First-principles data

Ti₂TaMoCo₁₂ (Fmm2)
functional: optPBE-vdW
remark: doubtful: it includes the strain energy of another functional's geometry
energy of mixing from TiMoCo6 and TiTaCo6 in the Pmm2 structure: -0.437 meV/atom